Simulation summary

1. Ga$_{2}$AlBAs$_{4}$ [Cm], V$_{\mathrm{As}}^{0}$ (site 4 of 4), cell size N$_{atoms}$ = 48: r²SCAN (remark: doubtful: the result may have an error that comes from the set-up or the analysis) average outward relaxation of the first-neighbor shell around the defect 0.504 Å